Computed values

With PBEsol, we obtain for niobium on the titanium site in delta′-dititanium nitride in I4$_1$/amd (2.78% Nb) a density of states within about 0.4 eV of the Fermi level of 0.471 states/eV per atom.
Calculations on a (11$\bar{2}$0) slab of hexagonal KTe (dipotassium ditelluride) in P6$_3$/mmc (13.9 Å film) with HSE06 yield an electron affinity of 2.8 eV.
Calculations on a (110) slab of tetragonal Zn$_2$CuTi$_3$ in P4/mmm (5.9 Å film) with HSE03 yield a density of states within about 0.2 eV of the Fermi level of 0.950 states/eV per atom.
Calculations on rhombohedral Bi$_2$Sb$_2$Te$_3$ in R$\bar{3}$m with HSE06 yield a calculated gap between filled and empty levels of 0.041 eV.
With PBEsol, we obtain for a neutral Al vacancy (site 2 of 3) in TiCo3Al2 in Cmmm (36-atom cell, from the pure elements) a formation energy of 3.0 eV.
Calculations on AlB2-type ZrB2 in P6/mmm with r2SCAN+SOC yield a density of states within about 0.4 eV of the Fermi level of 0.089 states/eV per atom.
Calculations on tetragonal ordered LaRuSn$_{0.25}$Ge$_{0.25}$Si$_{0.5}$ in I4mm with PBEsol yield a density of states within about 0.4 eV of the Fermi level of 0.715 states/eV per atom, a shear modulus (Hill average) of 36.81 GPa, a Young's modulus (Hill average) of 95.37 GPa, a highest zone-centre vibration of the computed cell of 343.2 cm⁻¹, an energy of mixing from La2Ru2GeSi and La2Ru2SnSi in the P4mm structure of 8.099 meV/atom and a Poisson's ratio (Hill average) of 0.295.
With r2SCAN0, we obtain for chromium on the cobalt site in monoclinic CoPb$_2$TeO$_6$ in C2/m (1 in 4) a calculated gap between filled and empty levels of 0.000 eV, a net spin moment of the cell of 13 μB and a largest spin moment on one atom of 3.095 μB.
Calculations on a (010) slab of monoclinic AuScBaS$_3$ in P2$_1$/m (9.8 Å film) with HSE06 yield an ionization potential of 5.5 eV.
With r2SCAN+D3(BJ)-ATM, we obtain for the (010) surface of Ba2ThCu2Se5 in C2/m (6.3 Å film) an electron affinity of 3.4 eV.
Calculations on a (010) slab of monoclinic HgCu$_2$SiSeTe$_3$ in Cm (4.3 Å film) with PBEsol (remark: doubtful: the cells may differ in a second way, such as a distortion that only some of them made, so their differences needn't come from the stated change) yield an electron affinity of 4.3 eV.
Calculations on vanadium on the indium site (4-fold site) in cubic In$_7$Pt$_3$ in Im$\bar{3}$m (1 in 28) with r²SCAN (remark: doubtful) yield a net spin moment of the cell of 3.198 μB.